{"formula": "rhombohedral CdSnSSe", "sg": "R3m", "xc": "PET-OMAD-S (machine-learned potential)", "V/N [Å3/atom]": 23.0}
{"formula": "tetragonal Ta2WIr", "sg": "P4/mmm", "xc": "DFT (r2SCAN)", "V/N [Å3/atom]": 16.5}